First-principles data

Compound & Case & Theory & Remark & Thermodynamic charge-state transition energy (+1/-1) measured from the valence band top of amorphous La$_{2}$O$_{3}$ [eV] \\
\hline
V_O with added H near the a-La$_{2}$O$_{3}$/a-SiO$_{2}$ interface & 0.5 Å into the amorphous La2O3 from interface 1 & r²SCAN & one site in one model; the glass itself may hold the carrier; includes a wider rearrangement of the stack; the same calculation in HSE06 missed its lab check & 2.99 \\